DFT results

Within r2SCAN+rVV10 with HSE06 band edges, an Al substitutional on Sb in orthorhombic Sb2S3 (on the 4c site with 5 S neighbours at a mean 2.70 Å) (remark: a lower state may be missing; such peaks were too low in GaN) is found to have an emission peak if radiative (hole capture at charge -2) of 0.74 eV.